Simulation summary

PBE0-D3(BJ)/SMD//B3LYP-D4 predicts that the aqueous cleavage of the Si-Si bond of SiH3-SiH3 (a cluster model of silicon) by HF2⁻ (1 further explicit water, etchant at 1 mol/L, associative path) (remark: this method missed its lab check; in ωB97M-V/SMD it lies below a neighboring minimum, so is no barrier from that side; the vibrations don't confirm a saddle; with so few waters the separated reactants lie too high, so the etchant seems too reactive) has a free energy of the Si–F bond-forming transition state TS1 relative to the isolated reactants at 25 °C of 64.4 kJ/mol.
LC-ωPBE-D3(BJ)/SMD//B3LYP-D4 predicts that aqueous-phase scission of the vanadium–oxygen bond in VO(OH)2-OVO(OH)2 (a molecular model for V2O5) by HCl (3 additional explicit water molecules, 1 M preassociated etchant, incoming ligand binds to the metal first) (remark: this method missed its lab check; includes the metal's uptake of water; the metal may hold too few waters; forms with a further bridge, which can be much lower, were left out) has a free energy of the V–Cl bond-forming transition state TS1 relative to the isolated reactants at 25 °C of 50.3 kJ/mol, a Gibbs free energy of the first intermediate (bond intact, new non-water ligand on the metal) relative to the separated reactants at 25 °C of 7.9 kJ/mol, a G_rel of the 2nd TS (H transfer, 25 °C, reference: reactants at infinite separation) of 27.5 kJ/mol, a Gibbs free energy change at 25 °C from the separated reactants to the second intermediate, with the bond intact and a new non-water ligand on the metal center of 19.6 kJ/mol and a ΔG(separated reactants → V-O cleavage TS3) at 25 °C of 44.0 kJ/mol.
r2SCAN-D4/SMD//B3LYP-D4 gives aqueous-phase oxidation by H2SO5 of the Si-H bond in silicon modeled as a Si(SiH3)F2-H cluster (microsolvated by 3 additional waters, 1 M etchant with its components preassociated, oxidation via a stepwise route) (remark: this method missed its lab check; in ωB97M-V/SMD it lies below a neighboring minimum, so is no barrier from that side) a relative Gibbs energy of TS1 (Si-O bond forming and H transfer, 25 °C, separated reactants taken as zero) of 44.8 kJ/mol.
r2SCAN-D4/SMD//B3LYP-D4 predicts that the H3PO4-assisted reaction of H2O with Si(SiH3)(OH)2-H (Si cluster model) that breaks the Si–H bond in aqueous solution (plus 3 explicit H2O, etchant conc. 1 M, proceeding associatively) (remark: this method missed its lab check; in ωB97M-V/SMD it lies below a neighboring minimum, so is no barrier from that side) has a relative Gibbs energy of TS1 (Si-O bond forming and H transfer, 25 °C, separated reactants taken as zero) of 71.2 kJ/mol.
ωB97M-V/SMD//B3LYP-D4 predicts that the aqueous reaction Si(CH3)(OH)2-OSiH3 + H2O (Si–O cleavage, low-k organosilicate cluster model) (associative mechanism, in pure water, 6 extra water molecules treated explicitly) (remark: this method missed its lab check; in ωB97M-V/SMD it lies below a neighboring minimum, so is no barrier from that side) has a free energy of TS1 with respect to the isolated reactants at 25 °C (Si–O formation with 2 H transfers) of 93.5 kJ/mol.
LC-ωPBE-D3(BJ)/SMD//B3LYP-D4 predicts that the aqueous oxidation of the Si-Si bond of SiH(NH2)2-SiH3 (a cluster model of silicon-rich nitride) by H2O2 (explicit solvation by 3 extra waters, 1 molar etchant, oxidation in more than one elementary step) (remark: this method missed its lab check; no saddle was found, so a constrained structure stands in for it) has a free energy of the Si–O bond-forming transition state TS1 relative to the isolated reactants at 25 °C of 57.1 kJ/mol.
PBE0-D3(BJ)/SMD//B3LYP-D4 gives splitting of Si(OSiH3)(CH3)2–OSiH3 (a cluster mimicking low-k organosilica) at the Si–O bond by F⁻ in water (plus 3 explicit H2O, etchant conc. 1 M, proceeding associatively) (remark: this method missed its lab check; no saddle was found, so a constrained structure stands in for it; in ωB97M-V/SMD it lies below a neighboring minimum, so is no barrier from that side) a free energy of the Si–F bond-forming transition state TS1 relative to the isolated reactants at 25 °C of 69.0 kJ/mol.
ωB97M-V/C-PCM//B3LYP-D4 gives the aqueous oxidation of the Si-H bond of Si(SiH3)F2-H (a cluster model of silicon) by H2O2 with HCl (microsolvated by 3 additional waters, 1 M etchant with its components preassociated, oxidation via a stepwise route) (remark: this method missed its lab check; in ωB97M-V/SMD it lies below a neighboring minimum, so is no barrier from that side) a relative Gibbs energy of TS1 (Si-O bond forming and H transfer, 25 °C, separated reactants taken as zero) of 57.6 kJ/mol.